First-principles data

indium interstitial close to the amorphous HfO2/amorphous InGaZn4O7 interface, depth of 0.4 Å in amorphous HfO2 from interface 1, 4 O neighbor(s) in charge state +3, 3 O neighbor(s) in charge state +1; hybrid DFT (HSE06) (remark: one site in one model; one charge is only metastable; includes a wider rearrangement of the stack; the defect moves or rebonds away from this site; not converged with the cell's size; this method missed its lab check); Et − Ev (+2/+1), a-InGaZn4O7 2.52 eV; trap depth below the conduction band of amorphous InGaZn4O7, +2/+1 transition -0.05 eV; Et − Ev (+2/+1), a-HfO2 2.24 eV; trap depth below the conduction band of amorphous HfO2, +2/+1 transition 3.32 eV
oxygen interstitial close to the amorphous Al2O3/amorphous InGaZn4O7 interface, 4.3 Å into the amorphous InGaZn4O7 from interface 1, bonded to 1 Ga + 1 In + 2 Zn at charge 0, bonded to 2 Al + 1 In + 1 Zn at charge -2; hybrid DFT (HSE06) (remark: one site in one model; a metastable level; the glass itself may hold the carrier; the defect moves or rebonds away from this site; its depth differs with its charge; this method missed its lab check); Et − Ev (0/-1), a-InGaZn4O7 2.39 eV; trap depth below the conduction band of amorphous InGaZn4O7, 0/-1 transition 0.08 eV; Et − Ev (0/-1), a-Al2O3 2.18 eV; trap depth below the conduction band of amorphous Al2O3, 0/-1 transition 3.25 eV